Hf2NbTi2C5 [Imm2, orthorhombic], +2% biaxial strain parallel to (001), zero out-of-plane strain | PBEsol | N(E) within ~0.2 eV of E_F 0.230 states/eV per atom | strain energy 17.57 meV atom⁻¹ | average in-plane stress (tensile positive) 12.27 GPa
La2Au4AgSn [R-3m, rhombohedral] | PBE | N(E) within ~0.2 eV of E_F 0.393 states/eV per atom
AgIn [P4/mmm, tetragonal], (110) biaxial strain, ε = +1% | r2SCAN | N(E) within ~0.2 eV of E_F 0.321 states/eV per atom | average Fermi velocity 12.78 10⁵ m/s | strain energy 1.373 meV atom⁻¹ | average in-plane stress (tensile positive) 0.984 GPa
Hf2CuAl3 [Cm, monoclinic], -3% biaxial strain parallel to (001), zero out-of-plane strain | PBEsol | N(E) within ~0.2 eV of E_F 0.375 states/eV per atom | average in-plane stress (tensile positive) -10.81 GPa
InGe [F-43m, cubic] | LDA | N(E) within ~0.2 eV of E_F 0.634 states/eV per atom | average Fermi velocity 7.280 10⁵ m/s | elastic stiffness c11 46.04 GPa | elastic stiffness c12 49.64 GPa | elastic stiffness c44 -0.05 GPa
Ta3NbAl4 [I4/mmm, tetragonal], lattice fixed to that of Ta3NbRu4 | PBEsol | N(E) within ~0.2 eV of E_F 0.683 states/eV per atom
HfCoRuSi2 [Cmme, orthorhombic] | r2SCAN | N(E) within ~0.2 eV of E_F 0.553 states/eV per atom
SrSi2 [P6/mmm] | PBE+D3(BJ) (remark: doubtful) | N(E) within ~0.2 eV of E_F 0.556 states/eV per atom
TiGa [P4/nmm, tetragonal] | r2SCAN | N(E) within ~0.2 eV of E_F 0.890 states/eV per atom | average Fermi velocity 2.667 10⁵ m/s
hcp Hf [P63/mmc], +1.5% biaxial strain in the (10-10) plane | r2SCAN | N(E) within ~0.2 eV of E_F 0.682 states/eV per atom | average Fermi velocity 4.471 10⁵ m/s | strain energy 6.281 meV atom⁻¹ | average in-plane stress (tensile positive) 2.992 GPa
TiMoCoAl5 [P4/mmm], +0.5% uniaxial strain along [100] | LDA | N(E) within ~0.2 eV of E_F 0.729 states/eV per atom | strain energy 0.052 meV atom⁻¹ | σ (uniaxial, tension positive) 0.287 GPa
LiNiO2 [C2/m] | PBE (remark: doubtful) | N(E) within ~0.2 eV of E_F 0.236 states/eV per atom | spin polarisation near the Fermi level 99.53 %
TiVC2 [R-3m, rhombohedral] | r2SCAN | N(E) within ~0.2 eV of E_F 0.398 states/eV per atom | average Fermi velocity 4.302 10⁵ m/s
BC8 germanium | r2SCAN | N(E) within ~0.2 eV of E_F 0.170 states/eV per atom
SrCaNb2O6 [P4/mmm] | WC (remark: doubtful) | N(E) within ~0.2 eV of E_F 0.242 states/eV per atom
InBNAs [P3m1], at 0.5 GPa | r2SCAN+rVV10 | N(E) within ~0.2 eV of E_F 0.351 states/eV per atom
Rh2Cu [I4/mcm, tetragonal] | PBE | N(E) within ~0.2 eV of E_F 1.391 states/eV per atom | spin polarisation near the Fermi level -5.55 % | largest local magnetic moment (spin contribution) 0.784 Bohr magnetons
D022 TaAl3 [I4/mmm] | RPBE | N(E) within ~0.2 eV of E_F 0.170 states/eV per atom | average Fermi velocity 3.424 10⁵ m/s
ZrTiPb2 [Pmma, orthorhombic], [100] axis strained uniaxially by +3% | revPBE+SOC | N(E) within ~0.2 eV of E_F 0.534 states/eV per atom
La2NiSiS6 [P4/mmm], at 5 GPa | PBEsol | N(E) within ~0.2 eV of E_F 0.304 states/eV per atom
Ge5C3 [P-43m, cubic], lattice fixed to that of Si5C3 | PBEsol | N(E) within ~0.2 eV of E_F 0.065 states/eV per atom
InLiO [P4/mmm] | rSCAN | N(E) within ~0.2 eV of E_F 0.125 states/eV per atom
PtAgCu4 [Pm, monoclinic] | PBE | N(E) within ~0.2 eV of E_F 0.295 states/eV per atom
Cr6GaPb [Pm-3, cubic] | revPBE | N(E) within ~0.2 eV of E_F 0.831 states/eV per atom
AuIn2 [C2/m, monoclinic], lattice fixed to that of CuIn2 | PBE | N(E) within ~0.2 eV of E_F 0.293 states/eV per atom | average Fermi velocity 11.37 10⁵ m/s
PtPdSi2 [Pmc21, orthorhombic] | WC | N(E) within ~0.2 eV of E_F 0.254 states/eV per atom
Li2AgBi [F-43m, cubic], +1.5% strain along the [001] axis, no transverse cell relaxation | WC | N(E) within ~0.2 eV of E_F 0.068 states/eV per atom
Pt3Zn3Ge2 [R3m, rhombohedral], lattice fixed to that of Pt3Zn3Sn2 | PW91 | N(E) within ~0.2 eV of E_F 0.452 states/eV per atom
Hf2TiNb2N5 [Immm, orthorhombic] | LDA (VWN) | N(E) within ~0.2 eV of E_F 0.433 states/eV per atom
Ba3Sn3SiGe2 [R32, rhombohedral] | PBE+D3 | N(E) within ~0.2 eV of E_F 0.479 states/eV per atom
CoNi3Ge2Si2 [Pm, monoclinic], +2.25% biaxial strain parallel to (001), zero out-of-plane strain | PBEsol | N(E) within ~0.2 eV of E_F 0.307 states/eV per atom | strain energy 15.00 meV atom⁻¹ | average in-plane stress (tensile positive) 8.218 GPa
TaVSe5 [I4mm, tetragonal] | PBEsol | N(E) within ~0.2 eV of E_F 0.664 states/eV per atom